Calculated properties

When Sn4Cd4Te3Se5 (No. 35) is calculated with r2SCAN+rVV10, the D_calc is 5.692 g/cm³, the mean distance to the closest neighbouring atom is 2.766 angstrom, the length of lattice vector a is 8.923 angstrom, the lattice constant b is 9.056 angstrom, the lattice parameter c is 12.29 angstrom and the mean Cd-site bond distance (CN = 8) is 2.974 angstrom.
We ran r²SCAN on Sn4C3O (No. 65) and found that its D_calc is 7.833 g/cm³, its mean distance to the closest neighbouring atom is 2.372 angstrom, its length of lattice vector a is 6.826 angstrom, its lattice constant b is 9.576 angstrom, its lattice parameter c is 3.418 angstrom and its mean Sn-site bond distance (CN = 6) is 2.409 angstrom.